DFT results

[phonons alone in PBEsol, at 300 K] Pt₂In₃ intermetallic in P3̄m1: electron mean free path at room temperature = 19.1 nm
[phonons alone in PBEsol, at 300 K] Ta3NbC4 in R-3m: electron mean free path at room temperature = 4.5 nm
[phonons alone in r2SCAN, at 300 K] Li₃Pt₂ intermetallic in R3̄m: electron mean free path at room temperature = 22.9 nm
[phonons alone in PBEsol, at 300 K] Zr₂AsTe₂ in R3̄m: electron mean free path at room temperature = 5.6 nm
[phonons alone in PBEsol, at 300 K] A15 BiNb₃: electron mean free path at room temperature = 4.6 nm
[phonons alone in PBEsol, at 300 K] A15 V3Pt in Pm-3n: electron mean free path at room temperature = 1.0 nm
[phonons alone in PBEsol, at 300 K] LaRhP in I41md: electron mean free path at room temperature = 2.7 nm
[phonons alone in PBEsol, at 300 K] ZnAl in P4/nmm: electron mean free path at room temperature = 18.2 nm
[phonons alone in PBEsol, at 300 K] CsMg₄SnSb₂ (cesium magnesium tin antimonide) in P4/mmm: electron mean free path at room temperature = 4.8 nm
[phonons alone in PBEsol, at 300 K] VSi (vanadium silicide) in P2₁3: electron mean free path at room temperature = 5.5 nm
[phonons alone in PBEsol, at 300 K] LiNi4Sn5 in P-6m2: electron mean free path at room temperature = 11.2 nm
[phonons alone in PBEsol, at 300 K] LaAcI₂ (lanthanum actinium iodide) in P3̄m1: electron mean free path at room temperature = 13.4 nm
[phonons alone in PBEsol, at 300 K] LiPd₂CuH (lithium palladium copper hydride) in P4/mmm: electron mean free path at room temperature = 20.3 nm
[phonons alone in PBEsol, at 300 K] ScTi₂N₃ (scandium titanium nitride) in P3̄m1: electron mean free path at room temperature = 5.7 nm
[phonons alone in PBEsol, at 300 K] Li₂IrF (lithium iridium fluoride) in R3̄m: electron mean free path at room temperature = 10.8 nm
[phonons alone in PBEsol, at 300 K] D023 Ag₃Mg in I4/mmm: electron mean free path at room temperature = 33.8 nm
[phonons alone in PBEsol, at 300 K] Be₂Zr₂GeSi in P6̄m2: electron mean free path at room temperature = 35.5 nm
[phonons alone in r2SCAN, at 300 K] BaIr₂B₂ (barium iridium boride) in I4/mmm: electron mean free path at room temperature = 11.2 nm
[phonons alone in PBEsol, at 300 K] antiperovskite AlLa₃N in Pm3̄m: electron mean free path at room temperature = 5.9 nm
[phonons alone in PBEsol, at 300 K] zirconium silicon telluride in P4/nmm: electron mean free path at room temperature = 32.0 nm
[phonons alone in PBEsol, at 300 K] molybdenum phosphide in P6̄m2: electron mean free path at room temperature = 11.2 nm
[phonons alone in PBEsol, at 300 K] TaW₃B₄ (tantalum tungsten boride) in Pmm2: electron mean free path at room temperature = 7.9 nm
[phonons alone in r2SCAN, at 300 K] A15 IrV₃ in Pm3̄n: electron mean free path at room temperature = 8.4 nm
[phonons alone in PBEsol, at 300 K] RhB in P63/mmc: electron mean free path at room temperature = 25.1 nm